Computed values

- Hg₄Zn₂Se₃Te₃ (Pm, no. 6), substitutional Sb on the Te site (next to 4 Hg), 1 in every 6 substituted: HSE06 calculated E_gap (HOMO-LUMO) 0.000 eV
- MoGe₅N₈ (Pmma, no. 51), near configuration: PBEsol (remark: doubtful: the moment doesn't fit the electron count, so bands are partly filled on this k-mesh) calculated E_gap (HOMO-LUMO) 0.000 eV
- hafnium triselenide (HfSe₃) (P2₁/m, no. 11), substitutional Bi on the Se site (site 2 of 3), 1 in every 24 substituted: r2SCAN+D3(BJ) calculated E_gap (HOMO-LUMO) 0.000 eV
- BaInSnH (P3m1, no. 156): optB88-vdW calculated E_gap (HOMO-LUMO) 0.192 eV